Calculated properties

compound, system, theory, remark, result
aqueous cleavage of the Si-O bond of SiF-O at a bridgehead of the cage Si(OSiH2O)3SiH (a cluster model of SiO2) by H3PO4, "3 additional explicit water molecules, 1 M etchant, associative mechanism", r²SCAN-D4/SMD//B3LYP-D4, this method missed its lab check, "relative Gibbs energy of the pre-reactive complex (25 °C, separated reactants as zero) 29.8 kJ/mol; relative Gibbs energy of TS1 (Si-O formation, 25 °C, separated reactants taken as zero) 57.8 kJ/mol; G_rel of the intermediate (adduct, 25 °C, separated reactants as reference) 42.0 kJ/mol; ΔG‡ of the second TS (Si–O scission with H transfer, 25 °C) measured from the separated reactants 52.5 kJ/mol; ΔG of the product complex vs. separated reactants (25 °C) 6.6 kJ/mol"
second transition state for Si–O bond cleavage in Si(OH)3-OSi(OH)3 (SiO2 cluster model) by HF in aqueous solution, "6 further explicit waters, etchant at 1 mol/L, associative path; at this point: H transfer", ωB97M-V/SMD//B3LYP-D4, -, Si-O Wiberg bond order (bond to the leaving group) 0.41; IAO net charge q(Si) of the central atom 1.92 e; IAO charge on the leaving O -0.92 e